{"formula": "electron attachment to an isolated SiCl3(OCH2CF3) molecule with dissociation into neutral SiCl3 and the OCH2CF3⁻ anion", "xc": "B2GP-PLYP-D3(BJ)//ωB97X-D3(BJ)", "remark": "not checked against measurements", "thermodynamic energy threshold E_thr at 0 K [eV]": 2.53}
{"formula": "monoclinic (P21/c) ZrO2 with Gd on 3.12% of the cation sites and Ta on 3.12% of the cation sites", "case": "stress-free, one quasi-random Zr30GdTaO64 cell", "xc": "HSE06", "mean static dielectric constant at fixed strain": 19.5, "smallest principal component of the clamped static dielectric tensor": 16.3, "intermediate principal component of the static permittivity tensor (clamped)": 20.3, "maximum principal value of the clamped static dielectric tensor (constant strain)": 22.0}
{"formula": "reaction of the silicon oxynitride model cluster Si(OSiH3)2(NH2)-NHSiH3 with HF in water to break the Si–N bond", "case": "extra explicit waters: 3, etchant: 1 M, mechanism: associative", "xc": "LC-ωPBE-D3(BJ)/SMD//B3LYP-D4", "remark": "this method missed its lab check; probably overstates the barrier, as another protonated group would leave first; ωB97M-V's Si-N barriers are far below those from measured etch rates", "Gibbs free energy barrier at 25 °C (largest rise from the reactants or any preceding minimum) [kJ/mol]": 46.4, "lg(k/s⁻¹) per bond from Eyring theory at 25 °C and c(etchant) = 1 mol/L": 4.7}
{"formula": "amorphous SiO2 with 4.1 OH per nm²", "case": "(cyclopentadienyl)tris(dimethylamido)hafnium adsorbed on a full inhibitor layer of bis(dimethylamino)dimethylsilane (bound by SiMe2(NMe2)2 + H* → SiC4H12N* + C2H7N; 2.1 per nm²), less one molecule per cell,, 1.45 nm² cell", "xc": "transition-state theory on optB88-vdW//r²SCAN+rVV10", "remark": "not checked against measurements; one patch of a glass that a learned potential made; the reference layer relaxed to a lower form; the slab has a lower form; with estimated vibrations", "Arrhenius E_des for intact molecular desorption at 250 °C [eV]": 1.06, "decadic logarithm of the molecular desorption rate constant in s⁻¹ at 150 °C": 6.5, "decadic logarithm of the molecular desorption rate constant in s⁻¹ at 250 °C": 8.9, "decadic logarithm of the molecular desorption rate constant in s⁻¹ at 350 °C": 10.5}